DFT results

Crystal  Symmetry  System  Method  Calculated direct band gap [eV]  measured
Cs2Se  Fdd2  (010) surface, 14.4 Å film  HISS  2.789  -
Ga2PBi  I-42d  (110) surface, 8.3 Å film  hybrid DFT (HSE06)  1.587  -
Al5P4As  Cm, #8  -  r²SCAN+D4  2.149  -
stibnite Sb2S3  Pnma  sheet, 1 layer  HSE06@PBE  2.151  bulk Sb2S3 (Pnma): smallest direct gap = 1.72 eV (single crystal, optical absorption)